Calculated properties

compound, system, theory, remark, result
alpha-quartz SiO2, "substitutional iron on the silicon site, charge 0, spin 2, about C2 symmetry, nucleus: Si with 4 O at 1.60 to 1.62 Å, 3.2 Å from the atom with the most spin, mean of 2 alike", PBEsol on HSE06 geometries, the isotropic part lacks core polarization, isotropic ²⁹Si hyperfine coupling a -10.6 MHz; axial ²⁹Si hyperfine coupling b (A∥ = a + 2b) -1.08 MHz
otherwise H-covered Si(001)-2×1 with rebonded SB steps, "reaction Cl* + H* → HCl(g) (recombinative desorption) at the two atoms of the upper terrace's last dimer (Si-Cl and Si-H), 4.73 nm² cell", HSE06-D3(BJ)//r2SCAN+rVV10 with a CCSD(T) cluster correction, not checked against measurements; a bare dimer is flat rather than buckled in some state, "reaction energy (to the adsorbed products, before desorption) 2.67 eV"
Cl interstitial defect in a low-density amorphous InGaZnO4 network (4.75 g cm⁻³), "form at this site for q = -1: chloride ion, bonds: Cl–Zn 2.60 Å and Cl–In 2.65 Å, EC − EF = 0 eV, reference: ½Cl2", DD-PBE0, a learned potential made the glass; not checked against measurements; one site in one model, formation energy (charge -1) -2.04 eV
hydroxylated h-La2O3(0001) with 10.0 OH/nm², "reaction O-H* + Ta(NtBu)(NEt2)3 → O-Ta(NtBu)(NEt2)2* + HNEt2 (first ligand exchange), 1.20 nm² surface cell", RPBE//r2SCAN+rVV10, r2SCAN+rVV10 missed its lab check on barriers; crowded by its periodic images, activation barrier (from the adsorbed state) 0.30 eV; transition-state energy (relative to the separated reactants) 2.32 eV; reverse barrier (from the adsorbed products) 0.43 eV
reaction of adsorbed MoO2Cl2 with adsorbed B to give adsorbed MoO2Cl and adsorbed BCl on Mo(110) pre-covered with 23.2 B atoms per nm², surface cell area 1.12 nm², optB88-vdW//rev-vdW-DF2, "the same calculation in rev-vdW-DF2 missed its lab check on clean surfaces' barriers; the barrier may be far too high, as the path may not begin at the reactant's lowest pose", activation barrier from the separately adsorbed reactants 2.33 eV
"amorphous multicomponent oxide with In, Ga and Zn cations in a mole ratio of 1:3:2", "O atom (bonded to 2 Ga and 1 Zn; 2.80 Å from the defect) at an O vacancy (charge +2; the missing O was bonded to 3 Ga; nearest metals Ga at 2.3 Å, Ga at 2.6 Å, Ga at 2.8 Å, Ga at 2.8 Å and Zn at 2.9 Å)", DFT (r2SCAN), "not checked against measurements; a learned potential made the glass; without the cell's charged background, about 0.2 eV higher per unit of positive charge; with the core hole its sign may differ", initial-state O 1s binding-energy shift (relative to its element's mean in the defect-free film) -0.17 eV; initial-state O 1s binding-energy shift (relative to the same atom without the defect) 0.09 eV
amorphous Al2O3 network, "reaction Al-O + NH3 → Al-NH2 + H-O of one molecule with one Al-O bond, attack on Al bonded to 4 O, cleaving one typical 1.77 Å bond to O that links 3 Al, at 115° and 118° to that bond", r2SCAN+rVV10, a learned potential made the glass; other bonds change too; the attacked bond doesn't fully break, zero-point correction to the reaction energy (from the free gas and the empty glass) 0.11 eV
bare NiAl(110) surface, "Hf atom (bonded to 3 N and 5 C) of intact adsorbed HfCp(NMe2)3, θ = 1.08 nm⁻²", PBEsol ΔSCF on r2SCAN+rVV10 geometries, "its lab check passed, but had no case like this; its calibration, in a metal, may not carry over; the hole is probably overscreened in this small cell; a charge-transfer final state, so the main line may lie higher; less sure for a transition metal in a compound", "core-level Hf 4f7/2 binding energy (from the Fermi level, calibrated to one measured line) 16.03 eV"